DFT results

r2SCAN+rVV10 gives a surface O atom (bonded to H and 2 Zr; 0.1 Å above the adsorbate-free surface's top heavy atom) beside reacted CF3COOH (split into C2F3O2 (on Zr) and H (on O)) on bare, unpassivated (-111) surface of the monoclinic polymorph of ZrO2 (coverage 0.75 per nm²) (remark: other products may be lower) a bond distance R(O–H) of 0.96 Å, a shortest O–Zr bond length of 2.17 Å and a maximum bond distance r_max(O–Zr) of 2.24 Å.

r2SCAN+rVV10 predicts that a surface O atom (bonded to H and Si, and to Al of the adsorbate; donating an H bond to O; level with the adsorbate-free surface's top heavy atom) beside the adsorbed product of the step O-AlMeCl* + O3 → O-AlCl(CH2-OOOH)* (earlier: AlMe2Cl monomer binds at O-H and loses Me as CH4) on (101) surface of α-cristobalite SiO2 with a single-silanol density of 4.9 nm⁻² (coverage 0.61 per nm²) (remark: the product may have lower forms) has a bond distance R(O–H) of 1.03 Å, a bond distance R(O–Si) of 1.67 Å, a bond length between surface O and adsorbate Al of 1.87 Å and a r(H···O) as hydrogen-bond donor of 1.49 Å.

r2SCAN+rVV10 gives a surface O atom (bonded to H and 2 Al; donating an H bond to O; 2.5 Å below the adsorbate-free surface's top heavy atom) beside intact adsorbed W(CO)6 on non-crystalline Al2O3 carrying 7.2 OH per nm² of surface (coverage 0.90 per nm²) (remark: one small patch, and a learned potential made the glass; the surface is metastable, as it has a lower form; a bond of the surface opens) a bond distance R(O–H) of 1.03 Å, a shortest O–Al bond length of 1.79 Å, a maximum bond distance r_max(O–Al) of 1.80 Å and a r(H···O) as hydrogen-bond donor of 1.54 Å.

r2SCAN+rVV10 gives a surface O atom (bonded to H and 2 Zn; accepting an H bond from O; 0.2 Å above the adsorbate-free surface's top heavy atom) beside the adsorbed product of the step O-InEt2* + H2O → O-InEt(OH)* + C2H6 (earlier: InEt3 binds at O-H and loses Et as C2H6) on hydroxylated (0001) slab of wurtzite ZnO (bridging OH: 5.6 nm⁻²) (coverage 0.92 per nm²) (remark: the slab has an unscreened polarization field; the product may have lower forms) a bond distance R(O–H) of 0.96 Å, a shortest O–Zn bond length of 2.06 Å, a maximum bond distance r_max(O–Zn) of 2.08 Å and a H···acceptor distance of the hydrogen bond accepted from O of 2.23 Å.

r2SCAN+rVV10 gives a surface O atom (bonded to H and Sn, and to Ga of the adsorbate; donating an H bond to O; 0.1 Å above the adsorbate-free surface's top heavy atom) beside the adsorbed product of the step O-H* + GaMe3 → O-GaMe2* + CH4 on hydroxylated SnO2(110) surface of rutile carrying 4.7 terminal plus 4.7 bridging OH per nm² (coverage 0.78 per nm²) (remark: the product may have lower forms) a bond distance R(O–H) of 0.97 Å, a bond distance R(O–Sn) of 2.10 Å, a bond length between surface O and adsorbate Ga of 2.03 Å and a r(H···O) as hydrogen-bond donor of 2.20 Å.

r2SCAN+rVV10 predicts that a surface O atom (bonded to H and Hf, and to Ge of the adsorbate; 0.1 Å below the adsorbate-free surface's top heavy atom; one of 2 alike) beside intact adsorbed GeCl4 on non-crystalline HfO2 carrying 6.7 OH per nm² of surface (coverage 0.84 per nm²) (remark: one small patch, and a learned potential made the glass; at best metastable, as a reacted form is lower) has a bond distance R(O–H) of 0.97 Å, a bond distance R(O–Hf) of 2.16 Å and a bond length between surface O and adsorbate Ge of 1.95 Å.